Simulation summary

r2SCAN meta-GGA run on RbReCl6 in #15 finished: spin-wave exchange stiffness D = 328 meV Å², Aex = 1.3 pJ/m
r2SCAN meta-GGA run on Ba3CaPt2O9 in #164 finished: spin-wave exchange stiffness D = 492 meV Å², Aex = 1.9 pJ/m